DFT results

Formula  Symmetry  Case  Theory  Surface energy [J/m²]
PtPdSi2  Pmc21  (010) surface, 6.0 Å film  PBEsol  2.2
YZrGe  P4/nmm  (100) surface, 16.5 Å film  PET-MAD-S 1.6 (machine-learned potential)  1.6
monoclinic InAu4Pd  C2/m  (100) surface plane, thickness t = 4.3 Å  r2SCAN  1.1
monoclinic Cd3Mg2STe4  Cm  (010) surface plane, thickness t = 4.5 Å  r2SCAN  0.3